First-principles data

Crystal	Space group	Functional	Mean atomic volume [Å3/atom]
InGaPSb	Cc	HSE06 hybrid DFT	27